{"formula": "ZnCd3Te4", "sg": "Pmm2", "xc": "DFT-PBEsol", "electron effective mass m* [m_0]": 0.06}
{"formula": "PdNa2S2", "sg": "Cmc21", "xc": "DFT-PBEsol", "electron effective mass m* [m_0]": 0.65}